Simulation summary

B$_{4}$OsPu in Cmmm / DFT (r2SCAN) (remark: not the ground state) / near-Fermi-level density of states (DOS, window half-width ≈ 0.4 eV) 0.394 states/eV per atom / spin polarisation near the Fermi level 50.72 % / largest atomic spin magnetic moment 4.676 Bohr magnetons
HfIr$_{2}$Mn in Fm$\bar{3}$m / DFT (r2SCAN) (remark: doubtful) / near-Fermi-level density of states (DOS, window half-width ≈ 0.4 eV) 0.254 states/eV per atom
BiCu$_{3}$Se$_{4}$ in I$\bar{4}$2m, W incorporated on the Bi sublattice ($\mathrm{W_{Bi}}$), substituted fraction x = 1/4 / hybrid DFT (HSE06) / near-Fermi-level density of states (DOS, window half-width ≈ 0.4 eV) 0.201 states/eV per atom
Ni4Hg3Ge in Fmmm / DFT (PBEsol) / near-Fermi-level density of states (DOS, window half-width ≈ 0.4 eV) 0.617 states/eV per atom